Simulation summary

| compound | space group | theory | lattice vibrational free energy at 50 K [meV per atom] | lattice vibrational free energy at 100 K [meV per atom] | lattice vibrational free energy at 200 K [meV per atom] | lattice vibrational free energy at 298 K [meV per atom] | lattice vibrational free energy at 600 K [meV per atom] | lattice vibrational free energy at 1000 K [meV per atom] |
|---|---|---|---|---|---|---|---|---|
| triclinic Ca₂Cr₃O₈ | P1̄ | r2SCAN+U | 72 | 71 | 65 | 51 | -24 | -179 |
| trigonal Na₂SO₃ | P3̄ | DFT (r2SCAN) | 67 | 64 | 52 | 31 | -68 | -254 |
| orthorhombic Y₂Ni₂Ga | Immm | DFT (r2SCAN) | 25 | 20 | -2 | -35 | -181 | -435 |
| Ca2AlCrO5 | Ima2 | r2SCAN+U | 71 | 70 | 63 | 49 | -29 | -188 |